Simulation summary

Compound; Method; Remark; Result
substitutional Pd on the S site in freestanding 2H-WS2 monolayer; r2SCAN+rVV10; not checked against measurements; formation energy when neutral (from fcc Pd and α-S) 2.93 eV
Nb on Mo's site in free-standing monolayer MoS2 (2H) under 2% biaxial compression; rev-vdW-DF2; "a lower bound, as the guest's own compounds aren't counted; not checked against measurements"; "E_f (q = 0, Mo-rich, μ_Nb = μ(bcc Nb)) -0.07 eV; E_f (q = 0, S-rich, μ_Nb = μ(bcc Nb)) -2.71 eV"
substitutional Pd on the Mo site in freestanding 2H-MoTe2 monolayer; rev-vdW-DF2; "its spin or shape changed in this method; not checked against measurements"; formation energy in the neutral charge state with chemical potentials from fcc Pd and bcc Mo 2.14 eV
substitutional Rh on the W site in freestanding 2H-WSe2 monolayer; rev-vdW-DF2; "a lower bound, as the guest's own compounds aren't counted; not checked against measurements"; "neutral defect formation energy (W-rich, Rh from fcc Rh) 2.78 eV; neutral defect formation energy (Se-rich, Rh from fcc Rh) 1.30 eV"